First-principles data

Crystal  Symmetry  Method  R(450 nm) [%]  R(550 nm) [%]  R(633 nm) [%]  R(650 nm) [%]
NiAs-type MoN  P63/mmc  r2SCAN meta-GGA  52  50  53  55
V6MnGa  Pm-3, #200  r2SCAN meta-GGA  55  63  65  66
Zr2Pd2Zn  P4/mbm  r2SCAN meta-GGA  55  54  49  50
HfZr2Pt2  P4/mbm, #127  r2SCAN meta-GGA  46  57  60  60
Zr6MoIn5  P2/m, #10  r2SCAN meta-GGA  50  53  54  54
Sr2PtAu3Al4  P-4m2, #115  r2SCAN meta-GGA  64  66  67  67
Ir2CrGa  P4/mmm, #123  r2SCAN meta-GGA  57  52  55  55
Mg3PtBi  P21/m  r2SCAN meta-GGA  58  56  53  53
Y6SnTe3S2  C2/m, #12  r2SCAN+rVV10  31  33  33  33
RuSbTe  Pmn21  r2SCAN meta-GGA  49  44  42  41
ZrPdGa2  Pnma, #62  r2SCAN meta-GGA  51  56  57  57
Ba3Pd4Sb4  Pmmm, #47  r2SCAN+rVV10  38  38  37  38
cubic antiperovskite manganese copper nitride  -  r2SCAN meta-GGA  39  48  47  47
La2Ni3Zn2  C2/m, #12  r2SCAN meta-GGA  57  55  57  57
Ba2ScPt4Ga3  P-4m2, #115  r2SCAN meta-GGA  44  46  53  54
Gd3AlO  Pm-3m, #221  r2SCAN meta-GGA  50  55  62  62
Ni5PtSn2  I4/mmm, #139  r2SCAN meta-GGA  52  65  68  68
CaY2Cu2AgIn3  Amm2, #38  r2SCAN meta-GGA  50  55  56  56
La2IrZn  Amm2, #38  r2SCAN meta-GGA  48  51  51  51
IrPtZn2  P4/mmm, #123  r2SCAN meta-GGA  53  56  59  59
TaV6W5  Immm, #71  r2SCAN meta-GGA  55  55  54  54
CeNi3  P6_3/mmc, #194  r2SCAN meta-GGA  59  62  63  63
Sr2Pd3PtSn4  P-4m2, #115  r2SCAN meta-GGA  45  62  70  71
Ti2Ge3Si  C222_1, #20  r2SCAN meta-GGA  54  50  51  51
Ru2GaAl  Fm-3m  r2SCAN meta-GGA  39  23  47  57
Ca3Ni3Cu  Cmcm, #63  r2SCAN meta-GGA  51  52  52  51
AgSn2SbSe4  P2/m, #10  r2SCAN+rVV10  54  58  61  61
Cu8GaGe2  Immm, #71  r2SCAN meta-GGA  46  50  70  73
YIr5Si2  Immm  r2SCAN meta-GGA  50  54  55  55
TiNbGa6  P4/mmm, #123  r2SCAN meta-GGA  58  53  50  50
PrRu3B2  P6/mmm, #191  r2SCAN meta-GGA  45  43  55  57
LaPtIn  P-62m  r2SCAN meta-GGA  47  50  54  54